First-principles data

SrCoCuGe2 (space group I-4m2), in the SrPdCuGe2 lattice; DFT (r2SCAN); mean distance to the nearest neighbour: 2.650 Å; mean distance from the Co site to its 4 nearest neighbours: 2.475 Å
B2 TiRu (space group Pm-3m), -1.5% uniaxial strain along [111], other dimensions held; DFT (r2SCAN); mean distance to the nearest neighbour: 2.619 Å; shortest distance from Ru to its first shell of neighbours: 2.619 Å; longest distance from Ru to its first shell of neighbours: 2.654 Å
CuIn4ScO8 (space group F-43m), in the CuIn4AlO8 lattice; DFT (r2SCAN); mean distance to the nearest neighbour: 2.057 Å; mean distance from the Sc site to its 4 nearest neighbours: 2.018 Å
Hf5Fe4Au (space group P4/mmm), in the Ti5Fe4Au lattice; DFT (PBEsol); mean distance to the nearest neighbour: 2.559 Å; mean distance from the Hf site to its first shell of neighbours: 2.535 Å